Compound; Symmetry; Case; Theory; Remark; Result
AuGeRh2; P4/mmm, #123; constrained to the Rh2CuGe lattice; PBEsol; without LO-TO splitting; ω_max(Γ) 309 1/cm
pentacopper silicide (Cu5Si); P-62m, #189; [11-20] axis strained uniaxially by -1%; HISS; -; calculated band gap 0.00 eV